DFT results

DFT-PBEsol run on Pd2Te3 (P-3m1), (10-10) surface, 10.6 Å film finished: WF = 4.75 eV
HSE03+SOC run on tetragonal CuNi2Zr (I4/mmm), (1 0 0) surface, 3.8 Å film finished: WF = 3.73 eV
hybrid DFT (HSE06) run on V5Cr3, (110) film, about 8 Å thick, with Fe for the outermost Cr finished: WF = 4.54 eV
DFT (LDA) run on Pd2Zn5, (100) film, about 13 Å thick finished: WF = 4.13 eV
DFT-PBEsol run on orthorhombic NbZr3N3 (Cmcm), (0 0 1) surface, 4.6 Å film finished: WF = 2.98 eV
r2SCAN+D3(BJ) run on rhombohedral AlZnCuCa (R3m), (11-20) surface, 8.5 Å film finished: WF = 4.03 eV
DFT (r2SCAN) run on rhombohedral InSc2Se (R-3m), (11-20) surface, 3.6 Å film finished: WF = 3.58 eV
HSE03 run on CaSc4Ga5 (P4/mmm), (101) surface, 9.9 Å film finished: WF = 3.46 eV
rev-vdW-DF2 run on tetragonal NbTaTi2N4 (I4/mmm), (1 0 0) surface, 10.8 Å film finished: WF = 3.38 eV
TASK run on MgScZr (P4/nmm), (100) surface, 8.0 Å film finished: WF = 2.80 eV
optB88-vdW run on monoclinic Al2GaIn2As5 (C2), (1 0 0) surface, 4.6 Å film finished: WF = 4.79 eV
DFT (r2SCAN) run on orthorhombic W3B (Cmcm), (0 1 0) surface, 13.8 Å film finished: WF = 5.05 eV
mBEEF run on hexagonal Sc2MgB6 (P6/mmm), (10-10) surface, 18.6 Å film finished: WF = 3.88 eV
DFT-PBEsol run on hexagonal AlAgZr (P6_3/mmc), (11-20) surface, 9.1 Å film finished: WF = 4.50 eV
MVS run on Pd3ScCa2, (101)-oriented slab, about 10 Å thick (on the ordered crystal's own axes), with Sr for the outermost Ca finished: WF = 2.90 eV
optB88-vdW run on Al7Ag3, (110)-oriented slab, about 12 Å thick ({551} on the underlying cubic axes) finished: WF = 4.29 eV